| Formula | Space group | Case | Functional | Remark | VBM depth below vacuum [eV] |
|---|---|---|---|---|---|
| GeSnSTe | R3m | (11-20) surface, 6.3 Å film | LDA | - | 5.03 |
| WSSe | R3m | isolated sheet, number of layers: 3 | HSE06@PBE | doubtful | 5.81 |
| (11-20)-oriented In2GaAlN4 surface | P3m1 | 8.4 Å slab | PBE0@PBE | - | 6.49 |
| B3SbAs2 | Imm2 | (010) surface, 20.9 Å film | HSEsol | - | 5.18 |
| BiSb3Se2Te4 | - | isolated sheet | HSEsol | - | 5.32 |
| TiO2 (titanium(IV) oxide) | - | (100) thin film, slab thickness of about 14 Å | rVV10 | - | 7.74 |
| (0 0 1)-oriented cubic ruthenium diselenide surface | - | 11.9 Å slab | r²SCAN | - | 5.14 |
| (0 1 0)-oriented orthorhombic lithium selenoindate surface | - | 4.3 Å slab | PBE0@PBE | - | 7.24 |